Computed values

Calculations on neutral V_O in O8 P2 W1 (C2/m) (under O-rich conditions, 4i site with fractional coordinates 0.24, 0, 0.88) with r2SCAN+rVV10 yield a formation energy of the unrelaxed defect of 3.92 eV and a total magnetic moment change ΔM of 0.0 μB.
With r2SCAN, we obtain for neutral V_O in scheelite-type CaMoO4 (oxygen-rich environment) a formation energy of the unrelaxed defect of 5.55 eV and a total magnetic moment change ΔM of 0.0 μB.
Calculations on neutral V_Ba in Au1 Ba1 (Pnma) (barium-rich environment) with r2SCAN yield a formation energy of the unrelaxed defect of 2.23 eV.
With r2SCAN+rVV10, we obtain for neutral V_Ga in hexagonal GaTe (gallium-rich environment) a formation energy of the unrelaxed defect of 2.58 eV.
With r2SCAN, we obtain for neutral V_Sc in Er2 Sc3 Tb6 Y1 (C2/m) (4h site at (0, 0.17, 0.5), Sc-rich conditions) (remark: Another defect let the crystal relax to a form that is 16 meV per atom lower, so the crystal is unstable at 0 K, and these numbers are for the undistorted form) a formation energy of the unrelaxed defect of 1.81 eV and a change in total magnetization ΔM (4f moments not counted) of 0.3 μB.
With r2SCAN, we obtain for neutral V_Sn in Au1 Ba1 Sn3 (I4mm) (4b position, fractional coordinates (0, 0.5, 0.25), tin-rich conditions) a formation energy of the unrelaxed defect of 0.98 eV.
Calculations on a neutral Os vacancy in Th7Os3 (P63mc) (Os-rich) with r2SCAN yield a formation energy of the unrelaxed defect of 2.10 eV and a total magnetic moment change ΔM of 0.0 μB.
With r2SCAN+rVV10, we obtain for a neutral Te vacancy in Bi3SbTe6 (R-3m) (site 18h at 0.16 0.84 0.55, Te-rich) a formation energy of the unrelaxed defect of 1.86 eV and a total magnetic moment change ΔM of 0.0 μB.
With r2SCAN, we obtain for neutral V_Sr in cubic perovskite SrNbO3 (strontium-rich environment) a formation energy of the unrelaxed defect of 2.74 eV and a total magnetic moment change ΔM of 0.0 μB.
With r2SCAN, we obtain for neutral Vac_N in N2 Ti1 V1 (P4/mmm) (1b position, fractional coordinates (0, 0, 0.5), nitrogen-rich conditions) a formation energy of the unrelaxed defect of 2.56 eV and a total magnetic moment change ΔM of 0.0 μB.
With r2SCAN, we obtain for neutral V_Ga in Ga4 Mn1 (Im-3m) (gallium-rich environment) a formation energy of the unrelaxed defect of 2.11 eV and a total magnetic moment change ΔM of 0.0 μB.
With r2SCAN, we obtain for neutral V_P in Hf2 O9 P2 (Cmce) (phosphorus-rich environment) a formation energy of the unrelaxed defect of 17.36 eV and a total magnetic moment change ΔM of 1 μB.
Calculations on neutral V_Cu in Cu1 Pr1 Si1 (P63/mmc) (copper-rich environment) with r2SCAN yield a formation energy of the unrelaxed defect of 1.36 eV and a change in total magnetization ΔM (4f moments not counted) of 0.0 μB.
With r2SCAN+rVV10, we obtain for a neutral Sb vacancy in Sr2Sb (I4/mmm) (Sb-rich) a formation energy of the unrelaxed defect of 4.38 eV.
Calculations on a neutral Al vacancy in GaAl2As3 (Cc) (site 4a at 0.0 0.25 0.5, Al-rich) with r2SCAN yield a formation energy of the unrelaxed defect of 4.53 eV and a total magnetic moment change ΔM of 3 μB.
Calculations on neutral V_Al in cubic TiAl3 (aluminum-rich environment) with r2SCAN yield a formation energy of the unrelaxed defect of 1.23 eV and a total magnetic moment change ΔM of 0.0 μB.